extra hydrogen atom in an interstitial position near the boundary between Al₂O₃ (amorphous) and In₂O₃(001) (bixbyite), 1.2 Å into the amorphous Al2O3 from interface 1, bonded to 1 O at charge +1, bonded to 2 In at charge -1; r2SCAN meta-GGA (remark: one site in one model; one charge is only metastable; its depth differs with its charge; the same calculation in HSE06 missed its lab check); position of the +1/-1 defect level above the bixbyite In₂O₃ valence band maximum: 2.97 eV